Computed values

formula  space group  case  theory  substitution energy E_sub [eV]
Zr-Fe-Pd compound Zr5Fe2Pd  I4/mcm, tetragonal  point defect Ni_{Fe}, 1 of 8 replaced  r²SCAN  -1.07